r²SCAN run on Rh2Pt4Cu3 intermetallic in C2/m, monoclinic finished: electrons per atom (filled shells, Rh 4d) = 8.3, band centre from the Fermi level (filled shells, Rh 4d) = -2.59 eV, electrons per atom (filled shells, Pt 5d) = 9.0, band centre from the Fermi level (filled shells, Pt 5d) = -3.42 eV, electrons per atom (filled shells, Cu 3d) = 9.7, band centre from the Fermi level (filled shells, Cu 3d) = -2.46 eV
r²SCAN+rVV10 run on Tl2YBiSe4 (thallium yttrium bismuth selenide) in P2/m, monoclinic finished: electrons per atom (filled shells, Tl 6s) = 1.9, band centre from the valence band top (filled shells, Tl 6s) = -4.86 eV, electrons per atom (filled shells, Tl 6p) = 1.0, electrons per atom (filled shells, Y 4d) = 1.7, electrons per atom (filled shells, Bi 6s) = 2.0, band centre from the valence band top (filled shells, Bi 6s) = -10.60 eV
r²SCAN run on Pd8Bi2S in Immm finished: interband ε2 (3 eV) = 12, interband ε2 (5 eV) = 6.5
r²SCAN+U+rVV10 run on Cs3CdMn2Cl9 (cesium cadmium manganese chloride) in P-3m1, trigonal finished: formation energy = -1.92 eV/atom
r²SCAN run on NiPd4Pt intermetallic in C2/m, monoclinic finished: resistivity times mean free path along worst axis = 10.7 ×10⁻¹⁶ Ω m², spin polarisation of current = 16 %
r²SCAN run on Li3CdSi in Cmcm finished: colour CIELAB (L*) = 67, colour CIELAB (a*) = 0.00, colour CIELAB (b*) = -11, colour CIELAB (C*) = 11
r²SCAN run on La4NiZn intermetallic in F-43m, cubic finished: interband ε2 (3 eV) = 10, interband ε2 (5 eV) = 5.0
r²SCAN run on SrPd2Al2 intermetallic in I4/mmm, tetragonal finished: mean Bader basin volume (Sr) = 18.6 Å³, mean Bader basin volume (Pd) = 31.4 Å³, mean Bader basin volume (Al) = 9.7 Å³